Calculated properties

- hcp Ru (11-23)[1-100] symmetric tilt grain boundary containing Ta, one solute atom per 0.83 nm²: DFT-r2SCAN (remark: this method missed its lab check) segregation energy from a substitutional site in bulk Ru (negative if bound) (most stable site) -0.85 eV